{"formula": "magnesium cluster containing 4 atoms on alpha-cristobalite SiO2(101), single silanol density 4.9 per nm²", "case": "best structure from the search, no reaction with the substrate", "xc": "r2SCAN+rVV10", "remark": "this method missed its lab check", "Eb = [n E_adatom/slab − E_cluster/slab − (n − 1) E_slab]/n [eV]": 0.49, "ΔE per atom relative to bulk metal [eV]": 1.14, "mean adsorption energy per atom relative to free atoms (positive = exothermic) [eV]": 0.68, "energy required to break up into separate 2- and 2-atom clusters on the surface [eV]": 1.55}
{"formula": "a 3-atom Ag cluster on bare rutile TiO2(110)", "case": "lowest form found, unreacted with the surface", "xc": "rev-vdW-DF2", "remark": "the same calculation in r2SCAN+rVV10 missed its lab check; depends on the slab's thickness", "Eb = [n E_adatom/slab − E_cluster/slab − (n − 1) E_slab]/n [eV]": 0.91, "energy required to detach a single atom from the cluster onto the bare surface as an isolated adatom [eV]": 1.26, "ΔE per atom relative to bulk metal [eV]": 1.04, "mean adsorption energy per atom relative to free atoms (positive = exothermic) [eV]": 1.73}
{"formula": "a 3-atom Ta cluster on TiN(111), with a full layer of NH in the places of the next N", "case": "lowest form found, including any reaction with the surface", "xc": "PBEsol", "remark": "the same calculation in r2SCAN+rVV10 missed its lab check; it reacts with the surface, and a lower structure may well be missing; an idealized termination", "Eb = [n E_adatom/slab − E_cluster/slab − (n − 1) E_slab]/n [eV]": 0.21, "ΔE per atom relative to bulk metal [eV]": -0.09}
{"formula": "5-atom Cu cluster on Si(100)-(2×1):Cl with one Cl on each dimer atom", "case": "best structure from the search, no reaction with the substrate", "xc": "r2SCAN+rVV10", "remark": "this method missed its lab check; an atom lies within the surface; includes the cost of raising sunken adatoms to the surface; rests on an intact structure that is metastable against reacting with the surface", "Eb = [n E_adatom/slab − E_cluster/slab − (n − 1) E_slab]/n [eV]": 0.55, "energy required to detach a single atom from the cluster onto the bare surface as an isolated adatom [eV]": 0.80}